DFT results

crystal	theory	energy referenced to the starting point [eV]
configuration 489986 of the −1 charge state of the defect formed in silicon by removing 3 host atom(s) and introducing 2 boron atom(s)	PBEsol	-0.24